First-principles data

At the r2SCAN+rVV10 level, a tungsten substitutional on gallium in D019 Mn₃Ga (1/6 substitution) (remark: not the ground state; doubtful) shows a substitution energy of 1.4 eV.
According to HSE06, the (100) surface of Ca2CuO2Cl2 [I4/mmm] (7.6 Å film) has a mean density of states in a window of roughly ±0.2 eV centred on E_F of 0.211 states/eV per atom.
At the rMS-RPBEl level, HfRhPdSn [F4̄3m] shows a mean density of states in a window of roughly ±0.4 eV centred on E_F of 0.562 states/eV per atom.
According to HSE06, the (001) surface of Ni4InSn6 [I-42m] (14.1 Å film) has a mean density of states in a window of roughly ±0.2 eV centred on E_F of 0.326 states/eV per atom.
According to PET-MAD-S 1.6 (machine-learned potential), the (110) surface plane of MgTiZn₂ [Fm3̄m] (thickness t = 4.5 Å) has a specific surface energy of 1.1 J m-2.
At the r2SCAN level, an antimony substitutional on aluminum (site 1 of 2) in D022 NbAl₃ (1/27 substitution) shows a mean density of states in a window of roughly ±0.4 eV centred on E_F of 0.227 states/eV per atom.
At the PBEsol level, the (010) surface plane of Mo₂N₃ [Cm] (thickness t = 12.8 Å) shows a calculated energy gap of 0.0 eV.
At the SOGGA level, a tin substitutional on niobium (site 2 of 5) in TiNb₅Al₂C₄ [P3m1] (1/20 substitution) (remark: doubtful: it includes the strain energy of another functional's geometry) shows a substitution energy of 3.9 eV.
According to BEEF-vdW, a two-dimensional crystal of RhPoBr [C2/m] (1L nanosheet) has an E_vac − E_VBM of 5.4 eV.
At the EV93 level, RbK₂Br₃ [P3̄m1] shows a harmonic mean of the directional hole effective masses of 1.646 m_e.
According to HSE06, a neutral oxygen vacancy (2-fold site) in CaBi₂ZrO₆ [R3] (supercell size: 30 atoms) has a mean outward displacement of first-shell atoms from the defect site of 0.203 Å and a maximum host-atom displacement of 0.602 Å.
According to PET-OMat-S (machine-learned potential), CaMg₂Au₃ [P4/mmm] has a VRH shear modulus G of 24.64 GPa, a VRH Young's modulus of 65.62 GPa, a C11 of 79.93 GPa, a C12 of 51.88 GPa, a C13 of 57.36 GPa and a C33 of 97.15 GPa.
According to HSE06, a lithium substitutional on silicon in YSi₂ [P6/mmm] (6.25% Li-doped) has a mean density of states in a window of roughly ±0.4 eV centred on E_F of 0.401 states/eV per atom.
At the r2SCAN level, La₃ScLu₄S₁₂ [Pm] shows a mean nearest-neighbour (NN) distance of lanthanum for a coordination number of 6 of 2.956 Å and a mean nearest-neighbour (NN) distance of scandium for a coordination number of 6 of 2.724 Å.
At the r2SCAN+D3(BJ) level, Hf2VSnSe8 [P2/m] (remark: not the ground state) shows a spin polarization near E_F of 52.11 % and a maximum atom-resolved spin moment of 1.357 μB.
According to PBEsol, ScAlO₃ perovskite [Pnma] has a ΔH_f of -3.4 eV per atom.